We ran DFT (r2SCAN) on CePu4O10 (space group I4/mmm, #139) and found that its atomic volume is 13.2 Å^3/atom. We ran DFT (r2SCAN) on Nb4W4Mo3 (space group C2/m, #12) and found that its atomic volume is 16.5 Å^3/atom. When MgNi2B2 (space group I4/mmm, #139) is calculated with DFT (r2SCAN), the atomic volume is 9.8 Å^3/atom. We ran r²SCAN+rVV10 on Y8As3Te4Se (space group R-3m, #166) and found that its atomic volume is 26.6 Å^3/atom. We ran DFT (r2SCAN) on Ca8Mg2Pt (space group C2/m, #12) and found that its atomic volume is 34.1 Å^3/atom. When V2GaAl2 (space group C2/c, #15) is calculated with DFT (r2SCAN), the atomic volume is 14.7 Å^3/atom. We ran DFT (r2SCAN) on Ca8PdAu2 (space group Cm, #8) and found that its atomic volume is 32.2 Å^3/atom. We ran DFT (r2SCAN) on CaRh2PdB (space group P4/mmm) and found that its atomic volume is 14.8 Å^3/atom. When Y2IrPd3In2 (space group P3m1, #156) is calculated with DFT (r2SCAN), the atomic volume is 20.0 Å^3/atom. We ran DFT (r2SCAN) on NbW2Mo5 (space group I4/mmm, #139) and found that its atomic volume is 16.0 Å^3/atom. We ran r²SCAN+rVV10 on K2SeS2 (space group Cmc21) and found that its atomic volume is 27.1 Å^3/atom. We ran DFT (r2SCAN) on SrAgAuGa2 (space group Imm2, #44) and found that its atomic volume is 21.8 Å^3/atom. When BaSr6Ca5 (space group Immm) is calculated with DFT (r2SCAN), the atomic volume is 51.6 Å^3/atom. When TiCoNi (space group P-3m1, #164) is calculated with DFT (r2SCAN), the atomic volume is 12.2 Å^3/atom. We ran r²SCAN+rVV10 on C15H12N2O (space group P-1, #2) and found that its atomic volume is 9.4 Å^3/atom. When BaAg3Se3 (space group P63/m, #176) is calculated with r²SCAN+rVV10, the atomic volume is 28.8 Å^3/atom. When Ba12GaSi3S20 (space group Pm, #6) is calculated with r²SCAN+rVV10, the atomic volume is 26.9 Å^3/atom. When LaMg6Zn6 (space group Immm, #71) is calculated with DFT (r2SCAN), the atomic volume is 18.8 Å^3/atom. We ran DFT (r2SCAN) on Hf4CuC3 (space group P63/mmc) and found that its atomic volume is 13.9 Å^3/atom. When Ca6Sn2NH (space group Fm-3m, #225) is calculated with DFT (r2SCAN), the atomic volume is 23.6 Å^3/atom. When RbNaIn2I6 (space group R3, #146) is calculated with r²SCAN+rVV10, the atomic volume is 42.0 Å^3/atom. When Mg2CdZnSe4 (space group I-42m) is calculated with r²SCAN+rVV10, the atomic volume is 25.6 Å^3/atom. When Ba3U2PuS9 (space group C2/m, #12) is calculated with r²SCAN+rVV10, the atomic volume is 28.3 Å^3/atom. We ran r²SCAN+U on NaIn2WF8 (space group C2/m, #12) and found that its atomic volume is 15.8 Å^3/atom.